tetragonal AlMn2(107) (I4/mmm, #139) | DFT (r2SCAN) | surface energy: 1.86 J/m²
tetragonal Ba3SiO5 (I4/mcm, #140) | DFT (r2SCAN) | total magnetic moment per atom: 0.00 μ_B/atom